First-principles data

gas-phase ion-pair formation e⁻ + SiEtCl → SiEt⁺ + Cl⁻ + e⁻ by PBE0-D3(BJ)//ωB97X-D3(BJ) (remark: not checked against measurements) => thermochemical threshold energy at 0 K 7.78 eV
substrate-free 1L 2H-MoTe2 with one C adatom by HSE06 (remark: the same atoms are lower as another defect; not checked against measurements) => formation energy when neutral (from graphite) 4.72 eV
adsorbed BCl3 on β-Si3N4(0001) with surface densities of 6.0 nm⁻² NH2 and 6.0 nm⁻² NH, molecular adsorbate, areal density 0.67 nm⁻² by RPBE-D3//r²SCAN+rVV10 (remark: not checked against measurements) => adsorption energy (negative if bound) -1.55 eV
an extra W atom in amorphous W39Si23N38, relaxed from the largest voids, mean over sites by PBEsol on r²SCAN geometries (remark: the same calculation in r2SCAN missed its lab check; a learned potential made the glass; the glass settled further at some sites; other atoms move most in some hops; single hops understate the barrier to diffusion) => barrier of the easiest single hop 2.21 eV, solution energy at the easiest hop's saddle (against bulk W) 2.31 eV
PtAl (P2_13), free-standing 1.13 nm thick (111) film, asymmetric slab of 16 atomic layers, Pt-terminated top surface cut 0.87 Å above the next Al layer by RPBE on rescaled r²SCAN geometries (remark: not checked against measurements) => excess energy over the bulk crystal (0 K) 0.274 eV/atom, excess energy per nominal surface area (0 K) 1.66 J/m²
interstitial H at the asymmetric 70° grain boundary (10 -6 -4 1)/(8 -6 -2 -9) in hcp Ru, site ranked 36 of 112 from the most stable by a learned potential, 0.99 solute atoms per nm² by r2SCAN => shortest H-Ru distance 1.91 Å, Bader charge of the H solute -0.23 e, Voronoi volume of the H solute 7.3 Å³
amorphous In-Ga-Zn-O (In:Ga:Zn = 1:1:2), Zn atom (bonded to 4 O; 3.83 Å from the defect) at an O vacancy (charge +2; the missing O was bonded to 2 Ga and 1 Zn; nearest metals Ga at 1.7 Å, Zn at 1.9 Å, Ga at 1.9 Å, Zn at 3.3 Å and In at 3.3 Å) by LAK on r²SCAN geometries (remark: such values missed their lab check; a learned potential made the glass; the structure isn't a minimum in HSE06; includes a lasting rearrangement of the glass) => quadrupole coupling C_Q of ⁶⁷Zn -11.6 MHz
BCl3 on a distorted clean cubic TaN(100) surface, molecular adsorbate, areal density 0.65 nm⁻² by vdW-DF2 (remark: the same calculation in r2SCAN+rVV10 missed its lab check; distant slab atoms move, so it may depend on the cell's size; the thin slab distorts; the surface is metastable, as it has a lower form; a bond of the surface opens) => adsorption energy (negative if bound) -2.32 eV
gaseous Sn(NEtMe), name: (ethylmethylamido)tin by r²SCAN-D4//ωB97X-D3(BJ) (remark: not checked against measurements) => vertical ionization energy 6.35 eV, adiabatic ionization energy 6.16 eV, vertical electron affinity 0.59 eV, adiabatic electron affinity 0.79 eV, anion vertical detachment energy 1.02 eV
the reaction NH3* → NH2* + H* on Hf/N-terminated HfN(100) by r²SCAN+rVV10//rev-vdW-DF2 (remark: the same calculation in rev-vdW-DF2 missed its lab check; the program warned about an electronic state) => activation barrier from the adsorbed reactant 0.99 eV, energy of the transition state relative to the gas-phase reactant -0.18 eV
a-HfO2 (6.7 OH/nm²), methoxo(methyl)bis(methylcyclopentadienyl)hafnium adsorbed on a full inhibitor layer of trimethoxy(propyl)silane (bound by Si(nPr)(OMe)3 + H* → SiC5H13O2* + CH4O; 2.5 per nm²), surface cell area 1.19 nm² by HSE06-D3(BJ)//r²SCAN+rVV10 (remark: not checked against measurements; one patch of a glass that a learned potential made) => molecular adsorption energy (negative if bound) -0.84 eV
CCHCH2CH(O)CHC adsorbed on W(110) by rev-vdW-DF2 (remark: this method missed its lab check) => formation energy (against CH4(g), H2O(g) and H2(g)) 3.48 eV
isolated C atom on unsupported monolayer WS2 (1H phase) with one upper-surface S vacancy by transition-state theory on RPBE-D3(0) on r²SCAN+rVV10 geometries (remark: not checked against measurements; bonds of the sheet break open; only between two bound sites, not for getting free; rough, by a factor of ten or more; no tunnelling) => log10 of the rate of crossing the barrier through the sheet in s⁻¹ (from where it lands from above, 25 °C) -71.2, log10 of the rate of crossing the barrier through the sheet in s⁻¹ (from where it lands from above, 400 °C) -24.3
ZnInGaO4 (R3m), Be incorporated on the Ga sublattice by DD-RSH-CAM (remark: the carriers may be the host's own; a charge may not be stable; this method missed its lab check) => highest stable charge 1 e
hydroxylated (101) face of α-cristobalite (SiO2) bearing 4.9 Q³ silanols per nm², etch step (*O)3TiF + H2O(g) → (*O)2TiF(OH)···*OH (H2O adding across the Ti-O back bond; Ti in place of the reacting Si atom), cell area 1.63 nm² by r²SCAN+rVV10 => change in the cell's outward dipole (with the products adsorbed, from the surface before the step) 0.03 e Å
GaSb-I, In incorporated on the Ga sublattice, with 1 × 10²⁰ cm⁻³ of charge-neutral defects by PBEsol (partly with r²SCAN force constants) + T-matrix and Boltzmann transport (remark: the same calculation in r2SCAN missed its lab check; the host's gap nearly or wholly closes in this functional) => mean phonon-defect scattering rate from the mass change alone (0.5 THz) 0.010 ns⁻¹, mean phonon-defect scattering rate from the mass change alone (1 THz) 0.37 ns⁻¹, mean phonon-defect scattering rate from the mass change alone (1.5 THz) 7.7 ns⁻¹, mean phonon-defect scattering rate from the mass change alone (2 THz) 4.9 ns⁻¹, mean phonon-defect scattering rate from the mass change alone (3 THz) 0.99 ns⁻¹
amorphous indium gallium zinc oxide (In:Ga:Zn = 1:1:4 in atomic ratio) with interstitial oxygen, at a site where it rests at charge 0 as a peroxide ion, with O bonded to Zn at 2.02 Å, Zn at 2.06 Å, In at 2.62 Å, and O bonded to Zn at 2.03 Å, Zn at 2.05 Å, Zn at 2.10 Å by HSE06 (relaxed in HSE06) (remark: a learned potential made the glass; not checked against measurements, and a related check on crystals missed; the RPA puts such levels lower in energy; one site in one model) => transition level below conduction band (0/-2) 0.72 eV
amorphous Al2O3 on amorphous InGaZnO4, O atom (bonded to 3 Al at 1.80 to 1.91 Å; 1.9 Å from the defect's centre; 5.2 Å into the amorphous Al2O3 from the interface) at an O vacancy with added 2 F (charge 0; 5.6 Å into the amorphous Al2O3 from the interface) in a stack by r²SCAN ΔSCF on HSE06 geometries (remark: atoms' shifts narrowly missed their lab check; one small model of the interface) => core-level O 1s binding-energy shift (relative to the same atom without the defect) 0.59 eV
Mo(110), with half a layer of O in threefold hollows (2×1), C atom (bonded to 3 H and Si; one of 3 alike) of intact adsorbed SiMe3Cl, coverage 0.89 per nm² by r²SCAN ΔSCF on r²SCAN+rVV10 geometries (remark: not checked against measurements; at best metastable, as a reacted form is lower) => initial-state part of the C 1s shift (relative to C bonded to 3 H and Si in gaseous SiMe3Cl, after adding the adsorbate-free surface's work function) 1.08 eV
a Si dangling bond (backed by three O) near the interface of SiO2 on Si0.5Ge0.5(001) strained to Si, 3.2 Å into the amorphous SiO2 from interface 2, Fermi level at the VBM of Si0.5Ge0.5, against H2 molecules by HISS (remark: one site in one model; not checked against measurements) => formation energy from the H-passivated site (charge +1) 2.33 eV, formation energy from the H-passivated site (charge 0) 2.05 eV, formation energy from the H-passivated site (charge -1) 3.40 eV
gas-phase reaction Ca(mmp)2 → Ca(mmp) + mmp, mmp: 1-methoxy-2-methyl-2-propoxo by a collision-limit estimate on CCSD(T)//PBE0-D3(BJ) (remark: not checked against measurements) => log10 of an upper bound on the high-pressure rate constant in s⁻¹ (200 °C) -32.2, log10 of an upper bound on the high-pressure rate constant in s⁻¹ (300 °C) -22.9, log10 of an upper bound on the high-pressure rate constant in s⁻¹ (400 °C) -16.4
aqueous conversion of [Cu(C2O4)(OH)(H2O)2]⁻ (square pyramidal, doublet, ligand bound by 2 carboxyl O) to [Cu(C2O4)(OH)(H2O)]⁻ (square planar, doublet, ligand bound by 2 carboxyl O), balanced by liquid water; ligand, in any protonation state: oxalate by ωB97M-V/SMD//B3LYP-D4 with no outer waters (remark: not checked against measurements) => standard Gibbs energy change at 25 °C -5.4 kJ/mol
amorphous Ga-Zn oxide (Ga:Zn = 2:1), Ga atom (neighbours O at 1.80, 1.82 and 1.86 Å; nearest metal Zn at 2.97 Å; 1.78 Å from the defect) at an O vacancy (charge +1; the missing O was bonded to 2 Ga and 1 Zn; nearest metals Ga at 1.7 Å, Ga at 1.8 Å, Zn at 2.2 Å, Zn at 3.0 Å and Ga at 3.0 Å) by HSE06 on r²SCAN geometries (remark: not checked against measurements; a learned potential made the glass; this method's Ga and In couplings were 30 to 70% too small in two measured radicals; the isotropic part lacks core polarization; this form is never the stable one in HSE06) => isotropic ⁶⁹Ga hyperfine coupling 379 MHz, principal ⁶⁹Ga hyperfine value (smallest in size) 352 MHz, principal ⁶⁹Ga hyperfine value (middle in size) 356 MHz, principal ⁶⁹Ga hyperfine value (largest in size) 430 MHz
aqueous reaction with reactants HF and Hf(OH)3(NH2) and products NH3 and HfF(OH)3, pure water as a continuum only, non-dissociated solutes at 1 mol/L by DLPNO-CCSD(T)/CBS//B3LYP-D4 plus ωB97M-V/SMD solvation (remark: checked against only a few measurements; the continuum hydrates HF too weakly) => Gibbs energy of reaction at 25 °C -117.7 kJ/mol
MeSO3H adsorbed on Si(100)-(2×1), with one OH and one H on each dimer, and every OH on the same side of the row, coverage 0.85 per nm², intact by r²SCAN+rVV10 (remark: not checked against measurements; at best metastable, as a reacted form is lower in r2SCAN+rVV10) => adsorption energy (negative if bound) -0.95 eV
reaction Ti(N(CH3)2)2Cl2(g) + 11/3 Al(CH3)3(g) + 9/2 H2(g) → Al3Ti(s) + 2/3 AlCl3(g) + 2 CH3NCH2(g) + 11 CH4(g) by ωB97M-V with measured sublimation enthalpies and rev-vdW-DF2's formation energy of the solid (remark: this method missed its lab check) => reaction enthalpy at 298 K -4.74 eV
wurtzite ZnO doped with 41.7% Mg on the cation sites, zero stress, one Zn28Mg20O48 SQS supercell, best unconstrained minimum-energy path found for switching 48 f.u. by HSE06 on r²SCAN+rVV10 geometries => calculated band gap (at the transition state) 3.59 eV
cleavage of hydrogen from surface-bound CNH, with CN and H both staying adsorbed, on tetragonal WSi2(112) terminated by silicon by harmonic transition-state theory on RPBE//rev-vdW-DF2 => log10 of the backward rate constant in s⁻¹ (300 °C, per site at unit coverages) -0.5
RuCl2⁺ + Br + 2e⁻ channel in electron ionization of gaseous RuCl2Br by r²SCAN-D4//ωB97X-D3(BJ) (remark: not checked against measurements) => thermochemical threshold energy at 0 K 11.77 eV
reaction PdF2⁺(g) → PdF(g) + F⁺(g) by ωB97M-V//ωB97X-D3(BJ) (remark: not checked against measurements; a ground state's spin is unsure) => dissociation energy at 0 K 8.73 eV
amorphous Al2O3 with 7.2 OH per nm², Si atom (bonded to F and 3 C) of intact adsorbed SiMe3F, coverage 0.90 per nm² by HSE06 ΔSCF on r²SCAN+rVV10 geometries (remark: its lab check passed, but had no case like this; one small patch, and a learned potential made the glass; the surface is metastable, as it has a lower form) => core-level Si 2p3/2 binding energy (from the vacuum level of the adsorbate-free surface, calibrated to one measured line) 107.37 eV
gaseous PCl2(OSiMe3), name: dichloro(trimethylsiloxy)phosphine by r²SCAN-D4//ωB97X-D3(BJ) (remark: not checked against measurements) => vertical ionization energy 9.35 eV, adiabatic ionization energy 8.56 eV, adiabatic electron affinity 1.08 eV, anion vertical detachment energy 3.06 eV